Computed values

Formula; Space group; Functional; Formation energy per atom [eV per atom]
Ac₄OsBr₄; C2/c; r2SCAN; -1.4
MgIn₂Se₄; P-1; r2SCAN+rVV10; -0.9